First-principles data

Calculations on a kink in the step along [1-11] on the (110) surface of ruthenium aluminide (RuAl) (Pm-3m) (unreconstructed, from the vicinal (10 7 -2) surface with kinks 12.0 Å apart and terraces 8.9 Å wide, the sort of kink that has 0.5 fewer Al atoms than the crystal and its terraces would have, mean over the Al atoms with 10 neighbours within 3.09 Å) with DFT-PBEsol yield an outward displacement from the bulk position normal to the vicinal surface of -0.02 Å and a mean signed deviation of bond lengths from their bulk values of -0.2 %.

Calculations on the reaction MoCp(CO)2(NO)* → MoCp(CO)2* + NO* on Mo(321) precovered with 1.8 (Cp) per nm² (1.67 nm² cell) with RPBE//rev-vdW-DF2 (remark: the saddle has no imaginary mode on a rigid slab; the clean surface's value is doubtful) yield a change in transition-state energy from the clean surface, with both energies relative to the gas of 1.64 eV.

With r2SCAN molecular dynamics, we obtain for the recoil ejection of MoCl from the surface of monolayer of MoS₂ with S replaced by Cl at 2.9 per nm² (kick along the outward normal to the group MoCl as a whole with ligands that it shared with its neighbours, which has 4 Mo-S, 1 Mo-Cl and 2 Cl-Mo bonds to the surface and whose Mo lies 1.90 Å below the highest atom, 1.40 nm² cell at 0 K, one trajectory after a recoil of 14.76 eV) a net potential-energy increase ΔE_p after 125.67 fs of 8.69 eV, a net potential-energy increase ΔE_p after 151.87 fs of 8.91 eV, a net potential-energy increase ΔE_p after 183.35 fs of 9.17 eV, a net potential-energy increase ΔE_p after 230.36 fs of 10.15 eV, a net potential-energy increase ΔE_p after 287.92 fs of 10.56 eV and a net potential-energy increase ΔE_p after 351.61 fs of 10.52 eV.

With DFT (r2SCAN), we obtain for an Os interstitial in titanium silicon carbide (Ti₃SiC₂) (P6₃/mmc) a net Bader charge of osmium of -2.05 e, a magnetic moment on the Os atom of 0 Bohr magnetons, a relaxation volume of 13.4 Å^3, a closest Os-Si contact of 2.30 Å and a closest Os-Ti contact of 2.55 Å.

With DD-PBE0 on HSE06 geometries, we obtain for a Ti-on-Hf substitution in polar orthorhombic hafnium oxide (Pca2₁) (charge +2, spin 1, about C1 symmetry, nucleus: Ti with 7 O at 1.91 to 2.25 Å, part of the defect, 2.25 Å from the atom with the most spin) (remark: transition-metal guests' couplings missed their lab check; a lower, rearranged state exists; much of the isotropic part may be the PAW potential's error; the electron may be partly the host's own; the orbital term is left out, and may be large) a ⁴⁷Ti Fermi contact term a_iso of 3.24 MHz.

With LAK with a full core hole on r2SCAN geometries, we obtain for an O atom (neighbours Ga at 1.90 Å (which has 4 O), Ga at 1.99 Å (5 O), In at 2.14 Å (6 O), In at 2.60 Å (5 O); 2.51 Å from the defect) at an O vacancy (charge 0; the missing O was bonded to 1 In and 2 Ga; nearest metals Ga at 1.3 Å, In at 1.9 Å, Ga at 2.0 Å, Zn at 3.3 Å and Ga at 3.4 Å) in amorphous indium gallium zinc oxide with an atomic ratio of In:Ga:Zn = 1:4:1 (remark: such values missed their lab check; a learned potential made the glass) a shift in the O K-edge absorption threshold with respect to the same atom without the defect of -0.59 eV and an O K-edge XAS centroid shift vs. the same atom in the defect-free structure of -0.11 eV.

Calculations on an O atom (neighbours In at 2.08 Å (which has 5 O), In at 2.10 Å (4 O), In at 2.17 Å (6 O); 2.85 Å from the defect) at an O vacancy (charge 0; the missing O was bonded to 1 In, 1 Ga and 2 Zn; nearest metals Ga at 1.7 Å, Zn at 1.7 Å, In at 2.6 Å, Zn at 2.8 Å and Ga at 3.7 Å) in amorphous InGaZnO₄ cooled from the melt at 3 K/ps (1 eV broadening, energy scale calibrated to ZnO's measured peak) with r2SCAN with a full core hole (remark: such values missed their lab check; a learned potential made the glass) yield an oxygen K-edge photoabsorption onset (defined by σ reaching 0.25 Mb) of 531.04 eV, a center of gravity of the O K-edge absorption from 528 to 548 eV of 538.04 eV, an O K-edge XANES peak energy (peak 1 of 4) of 532.9 eV, an absorption peak position E_peak at the O K edge (peak 2 of 4) of 535.3 eV, an O K-edge XANES peak position (peak 3 of 4) of 538.7 eV and a 4th peak energy in O K-XANES (of 4 peaks) of 546.6 eV.

With r2SCAN+rVV10, we obtain for the etch step (*NH)2(*O)SiF + HF(g) + NH3(g) → (*NH)2SiF2 + *OH + NH3(g) (HF breaking the Si-O back bond, with NH3 as the proton's relay; NH in place of two of the site's O neighbours) on hydroxylated α-cristobalite SiO₂(101) (4.9 OH/nm², single silanols) (1.63 nm² cell) (remark: the saddle covers only a later part of the step; so low a frequency is only rough) a TS imaginary frequency (lower bound) of 112 1/cm.

With r2SCAN-D4/SMD//B3LYP-D4, we obtain for Cd-Te bond oxidation in an aqueous medium with H₂O₂ as the oxidizing agent (CdTe represented by a Cd(OH)(H₂O)₂-TeH cluster) (3 further explicit waters, etchant at 1 mol/L, multistep oxidation) (remark: this method missed its lab check; B3LYP-D4 and ωB97M-V disagree, so the saddle may be misplaced; the metal has fewer neighbors than in many solids, so may react far more easily than its film; the metal may hold too few waters; ωB97M-V's barriers on metals are below measured ones) a ΔG‡ at 25 °C (maximum rise in G from the reactants or any prior on- or off-path minimum) of 46.9 kJ mol⁻¹ and a per-bond log10 TST rate (rate in s⁻¹) for 1 M etchant at T = 25 °C of 4.6.

With r2SCAN+rVV10, we obtain for one Zr adatom on H-terminated Ru(0001) with H in every fcc hollow (remark: this method missed its lab check on metal adatoms) an adsorption energy relative to the free atom (negative = bound) of -6.024 eV.

With HSE06 on r2SCAN+rVV10 geometries, we obtain for Hf₀.₅Zr₀.₅O₂:Sr (Pca2₁, 6.25% cation-site substitution, 3.12% of O sites vacant for charge balance) ((111) film at 0% biaxial strain, one quasi-random Hf15Zr15Sr2O62 cell, uniform polarization reversal with the polar and spacer layers swapping roles) a calculated bandgap (at the transition state) of 5.34 eV.

With hybrid DFT (HSE06), we obtain for O interstitial near the amorphous HfO₂/amorphous InGaZnO₄ interface (1.1 Å into the amorphous HfO2 from interface 2, bonded to 1 Hf + 1 O + 1 Zn at charge +2, bonded to 3 Hf at charge -2) (remark: one site in one model; a metastable level; its depth differs with its charge; this method missed its lab check; includes rebonding) a configuration-coordinate difference ΔQ between the +2 and +1 charge states of 7.2 amu^½ Å.